Computed values

* PtNi2CuAl6(11-20) (No. 156), slab thickness = 6.1 Å: r2SCAN+rVV10 work function 4.82 eV
* ScGa2AlO6 (No. 146), Zn_Ga defect (site 2 of 2), 1-in-8 replacement: PBE net spin moment of the cell 0.999 μB, largest spin moment on one atom 0.109 μB
* GaAl5P6 (No. 1), Ga_Al⁰ defect (site 3 of 5), 48-site supercell, all Δμ = 0 relative to the elemental phases: SevenNet-l3i5 (machine-learned potential) defect formation energy 0.44 eV
* CrFeO3 (R-3), Co substituting for Fe, 1 in 8: r2SCAN+rVV10 (remark: doubtful: it includes the strain energy of another functional's geometry) substitution energy 1.33 eV
* TiSi (Cmmm): PBEsol density of states within about 0.2 eV of the Fermi level 0.537 states/eV per atom
* WMoN2(11-20) (No. 156), slab thickness = 8.7 Å: PET-MAD-S 1.6 (machine-learned potential) surface energy 1.36 J/m²
* Ta2NbSi6(001) (No. 21), slab thickness = 6.6 Å: rev-vdW-DF2 work function 4.55 eV
* Cd2Zn2SeTe3 (No. 25): PBE volume 31.1 Å³ per atom
* ZnGeN2 (zinc germanium nitride) (No. 160), (11-20) surface, slab thickness = 8.1 Å: PBEsol ionization potential 5.56 eV
* BN, Si substituting for B in a sheet, 6.25% Si: LDA net spin moment of the cell 1 μB, largest spin moment on one atom 0.757 μB
* SrGe2 (P-3m1), neutral Sr interstitial, 27-atom cell: PBE largest shift of a host atom 1.602 Å
* RuAuGe2(100) (No. 31), slab thickness = 5.5 Å: PBEsol density of states within about 0.2 eV of the Fermi level 0.552 states/eV per atom
* Ta2VN3 (P3), neutral V vacancy (6-fold site), 36-atom cell: r2SCAN density of states within about 0.4 eV of the Fermi level 0.212 states/eV per atom
* SnPtSe4 (No. 11), two-dimensional structure, 1-layer: HSE06@PBE ionization potential 6.02 eV
* PbSnSTe (No. 160): PW91 (remark: doubtful: it includes the strain energy of another functional's geometry) energy of formation -0.39 eV per atom
* MoW3Te8, two-dimensional structure: PBEsol highest zone-centre vibration of the computed cell 281.4 cm⁻¹
* K, (0001) film, about 8 Å thick, with Rb for the outermost K: PBE density of states within about 0.2 eV of the Fermi level 0.773 states/eV per atom
* Ti2Ag, thin film exposing the (001) face, roughly 12 Å in thickness, outermost Ti sites occupied by Zr: PBE work function 3.37 eV
* InAlSe2, sheet: HSE06 ionization potential 5.79 eV
* rocksalt cadmium sulphide (No. 225), Zn_Cd defect, 1-in-16 replacement: PBE+D3(BJ) (remark: doubtful: it includes the strain energy of another functional's geometry) substitution energy 0.21 eV
* CoCuAl2(110) (No. 123), slab thickness = 10.1 Å: r2SCAN (remark: doubtful) work function 4.81 eV
* Sr2TiRuO6 (No. 87): PBE density 5.673 g/cm³, mean distance to the nearest neighbour 2.111 Å, lattice constant a 5.573 Å, lattice constant c 7.919 Å, mean distance from Ru to its 6 nearest neighbours 1.989 Å, mean distance from Ti to its 6 nearest neighbours 1.968 Å
* In2PSb (No. 160): PBEsol lowest optical phonon at the zone centre (negative if imaginary) 39.90 cm⁻¹
* Ca2Ti2MnO8 (No. 12): PBE+U (remark: doubtful: it includes the strain energy of another functional's geometry) energy of mixing from Ca2Mn3O8 and Ca2Ti3O8 in the C2/m structure -0.206 meV/atom